{"compound": "Li5TlO4", "space_group": "#137", "system": "Li vacancy defect (Vac_Li), Wyck. 4d, x/a = 0.25, y/b = 0.25, z/c = 0.15", "method": "r²SCAN with HSE06 band edges", "remark": "further charges may be stable", "number of singly occupied orbitals in the +2 charge state": 1, "number of singly occupied orbitals in the 0 charge state": 1, "number of singly occupied orbitals in the -1 charge state": 0.00}
{"compound": "Mn3Al9Si", "space_group": "P63/mmc", "system": "(0001) surface, ending in 3 Al over Mn3Al3", "method": "DFT (r2SCAN)", "WF [eV]": 4.11}
{"compound": "orthorhombic yttrium(III) fluoride", "space_group": "#62", "system": "Ti at the Y position (Ti_Y)", "method": "r²SCAN with HSE06 band edges", "emission linewidth at 300 K for electron capture by the +1 charge state [eV]": 0.83}
{"compound": "Ag3NiBr8", "space_group": "C2/m", "method": "r²SCAN+U+rVV10", "heat of formation [eV atom⁻¹]": -0.37}
{"compound": "LaV2O6(IO3)", "space_group": "#57", "system": "O vacancy defect (Va_O), Wyckoff 4d, x = 0.48, y = 1.0, z = 0.25, chemical potentials from the competing phases the host would decompose into", "method": "r²SCAN with HSE06 band edges", "E_form (EF at midgap) [eV]": 1.75}
{"compound": "KCuS", "space_group": "#62", "system": "F at the S position (F_S)", "method": "r²SCAN+rVV10 with HSE06 band edges", "E(0/1+) - E_VBM [eV]": 1.56, "donor ionization energy (0/1+) [eV]": 1.38, "acceptor ionization energy (1-/0) [eV]": 1.81, "E_CBM - E(1-/0) [eV]": 1.13}
{"compound": "ScAl3N4", "space_group": "Cm", "system": "(010) surface, ending in ScAl3N4 over ScAl3N4", "method": "DFT (r2SCAN)", "perpendicular relaxation of the outermost scandium atoms away from the slab's central plane [Å]": 0.22}
{"compound": "LaVxPd1−xO3 (x = 0.75)", "space_group": "#14", "system": "chemically disordered alloy", "method": "r²SCAN+U", "cell volume per atom [A^3/atom]": 12.5}
{"compound": "thiospinel manganese thiochromite", "method": "DFT (r2SCAN)", "net magnetization [μB per atom]": 0.86, "experiment": "saturation moment per atom 0.171 μB (spinel, canted Yafet-Kittel spin structure)"}
{"compound": "V5Te4(001) surface", "space_group": "#12", "system": "Te termination above V", "method": "DFT (r2SCAN)", "on-site magnetic moment μ of the outermost V atoms [μB]": 2.29}
{"compound": "orthorhombic caesium lead bromide(101) surface", "system": "Br termination above Cs, from the bulk band edges", "method": "r²SCAN+rVV10", "EA [eV]": 3.01}
{"compound": "FexTi1−xPt3 (x = 0.75)", "space_group": "#221", "system": "chemically disordered alloy", "method": "DFT (r2SCAN)", "mean magnitude of ms(Fe) inside atomic spheres [μB]": 3.62, "mean magnitude of ms(Pt) inside atomic spheres [μB]": 0.09}
{"compound": "calcite-type scandium orthoborate", "space_group": "#167", "system": "Si at the B position (Si_B)", "method": "r²SCAN with HSE06 band edges", "number of singly occupied orbitals in the +1 charge state": 0.00, "number of singly occupied orbitals in the 0 charge state": 1, "number of singly occupied orbitals in the -1 charge state": 0.00}
{"compound": "DyPtSb(100) surface", "space_group": "#216", "system": "DySb termination above Pt, from the bulk band edges", "method": "DFT (r2SCAN)", "remark": "4f levels left out", "IP [eV]": 3.48}
{"compound": "LaxSc1−xVO4 (x = 0.5)", "space_group": "#141", "system": "chemically disordered alloy", "method": "DFT (r2SCAN)", "cell volume per atom [A^3/atom]": 13.5}
{"compound": "C20H28N8Na2NiO6", "space_group": "P-1", "system": "(012) surface, ending in H (out of 3 H) over NH (out of CNH), C (out of C2NH2), CH, CNH2 (out of C2NH2), OH, C (out of CNH), C2O, 2 H (out of 3 H) and Na, from the bulk band edges", "method": "r²SCAN+rVV10", "IP [eV]": 5.73}
{"compound": "Ta2V0.917Mg0.083O6", "space_group": "P42/mnm", "system": "random alloy", "method": "r²SCAN+U", "mixing energy [meV per atom]": 0.1, "solid-solution interaction parameter W [eV per shared site]": 0.008, "volumetric mass density [g cm⁻³]": 8.07, "volume in excess of the Vegard's law prediction [%]": 0.0}
{"compound": "Ba3Sc2O7(103) surface", "space_group": "#139", "system": "O termination above Ba and ScO and, on the other side, O termination above ScO", "method": "DFT (r2SCAN)", "average surface energy [J/m²]": 0.94, "average isotropic surface stress (positive = tensile) [N/m]": 0.0}
{"compound": "Y2SiO5 (yttrium oxyorthosilicate)", "space_group": "#14", "system": "interstitial Si (Si_i)", "method": "r²SCAN with HSE06 band edges", "remark": "further charges may be stable", "ZPL position for hole capture by a center of charge -2 [eV]": 4.84, "relaxation energy for hole capture in charge state -2 [eV]": 1.02, "mean phonon energy of the q → q + 1 hole-capture transition with q = -2 [meV]": 58, "HR factor S, lower limit (h⁺ capture, charge state -2)": 17.4, "classical nonradiative hole-trapping barrier (defect charge -2 before capture) [eV]": 3.60, "peak photon energy emitted if hole capture by the -2 charge state is radiative [eV]": 3.83}
{"compound": "olivine-type Mg2GeS4", "system": "Ge vacancy defect (Vac_Ge)", "method": "r²SCAN with HSE06 band edges", "remark": "further charges may be stable", "zero-phonon line for electron capture in charge state +1 [eV]": 1.86, "structural relaxation energy after a defect of charge +1 captures an electron [eV]": 0.89, "⟨ħω⟩ (e⁻ capture, initial q = +1) [meV]": 31, "S (Huang–Rhys, lower bound) for e⁻ capture at q = +1": 29.0, "classical electron capture barrier for charge state +1 [eV]": 0.26, "peak emission energy Eem for electron capture at charge +1 (if radiative) [eV]": 0.97}
{"compound": "SrTiO3", "space_group": "P4mm", "system": "N on O's site, site 1b at 0.5 0.5 0.02, in the growth that favours it most", "method": "r²SCAN with HSE06 band edges", "remark": "further charges may be stable; By its imaginary polar vibration the perfect crystal would distort at 0 K, and these numbers are for the undistorted form", "E_form (EF at midgap) [eV]": 1.75}
{"compound": "SrB2S4(01-12) surface", "space_group": "#148", "system": "S termination above SrB, from the bulk band edges", "method": "DFT (r2SCAN)", "EA [eV]": 3.46}
{"compound": "PdP2 (palladium diphosphide)", "space_group": "#15", "system": "N at the P position (N_P), under the most favorable growth conditions for the defect", "method": "r²SCAN with HSE06 band edges", "defect formation energy at the valence band maximum (q = 0) [eV]": 2.14}
{"compound": "Cs2MoS4", "space_group": "Pnma", "system": "(101) surface, ending in 2 S over Cs, from the bulk band edges", "method": "hybrid DFT (HSE06)", "EA [eV]": 3.44}
{"compound": "Mo15S19", "space_group": "#176", "system": "neutral Mo vacancy defect (Vac_Mo), 12i, frac. coords. 0.17 0.68 0.13, μ_Mo at the Mo-rich limit", "method": "DFT (r2SCAN)", "defect formation enthalpy ΔHf [eV]": 2.24}
{"compound": "Sn2(SO4)3", "space_group": "P-1", "method": "r²SCAN+rVV10", "calculated Eg^dir [eV]": 3.95, "calculated band gap with SOC [eV]": 3.73}
{"compound": "BaSr3Pd", "space_group": "#107", "method": "r²SCAN+rVV10", "interlayer distance in the bulk crystal [Å]": 6.27, "shortest interlayer contact distance d_min [Å]": 4.33}
{"compound": "ZnBeSi2N4", "space_group": "I-4", "system": "Al on Si's site, site 2d at 0 0.5 0.75", "method": "hybrid DFT (HSE06)", "remark": "further charges may be stable", "acceptor ionization energy (1-/0) [eV]": 0.65, "E_CBM - E(1-/0) [eV]": 4.13}
{"compound": "GdCu2O4(110) surface", "space_group": "#15", "system": "half a plane of Cu termination above GdO", "method": "DFT (r2SCAN)", "on-site magnetic moment μ of the outermost Gd atoms [μB]": 6.76, "on-site magnetic moment μ of the outermost Cu atoms [μB]": 0.28}
{"compound": "Cd4ZnSe5", "space_group": "#160", "system": "Fe at the Zn position (Fe_Zn)", "method": "r²SCAN+rVV10 with HSE06 band edges", "E(0/1+) - E_VBM [eV]": 0.62, "donor ionization energy (0/1+) [eV]": 0.95}
{"compound": "MgB9N(01-12) surface", "space_group": "#166", "system": "4 B termination above 2 B, from the bulk band edges", "method": "DFT (r2SCAN)", "IP [eV]": 6.37}
{"compound": "perovskite Ti3AlC", "system": "dilute Cu impurity", "method": "DFT (r2SCAN)", "remark": "it replaces Al; with a chemical potential of -0.95 eV for the replaced atom", "E_sol relative to the pure solute element [eV]": 0.01}